DFT results

With r²SCAN, we obtain for PtPdGe$_{2}$(010) surface [Pmc2$_{1}$] (slab thickness = 18.5 Å) a mean density of states in a window of roughly ±0.2 eV centred on E$_{F}$ of 0.418 states/eV per atom.

Calculations on RuNiAl$_{6}$(11$\bar{2}$0) surface [P$\bar{6}$m2] (slab thickness = 10.4 Å) with r²SCAN yield a mean density of states in a window of roughly ±0.2 eV centred on E$_{F}$ of 0.267 states/eV per atom.

Calculations on TiPdSi$_{2}$(010) surface [Pmc2$_{1}$] (slab thickness = 14.4 Å) with GGA-PBE yield a mean density of states in a window of roughly ±0.2 eV centred on E$_{F}$ of 0.598 states/eV per atom.

Calculations on FeB(001) surface [Cmcm] (slab thickness = 5.9 Å) with GGA-PBE yield a mean density of states in a window of roughly ±0.2 eV centred on E$_{F}$ of 0.780 states/eV per atom, a spin polarization near E$_{F}$ of -50.51 % and a largest atomic spin magnetic moment of 1.778 μB.